{"formula": "(0 0 1)-oriented Mn3Pd5CuPb surface", "sg": "P4/mmm", "xc": "r2SCAN meta-GGA", "remark": "on the Pd side of (001), next to Pd", "barrier to splitting adsorbed H2S in r2SCAN [eV]": 0.13, "transition-state energy for splitting H2S in r2SCAN [eV]": -0.39}